CuAuInAlTe4 (space group #82) (under biaxial strain of -1.6% in the (110) plane) was studied in HSE06, where its strain perpendicular to the (110) plane equals 1.299 %.